Computed values

diamond cubic Si (Fd-3m), Sn on Si's site next to interstitial Fe, charge +1, spin 3/2, about C2v symmetry, nucleus: Si with 4 Si at 2.33 to 2.36 Å, 4.8 Å from the atom with the most spin, mean of 2 alike by DD-PBE0 on HSE06 geometries (remark: the isotropic part lacks core polarization) -> isotropic hyperfine interaction with the ²⁹Si nucleus -1.71 MHz, anisotropic ²⁹Si hyperfine constant b (A∥ = a + 2b) -0.97 MHz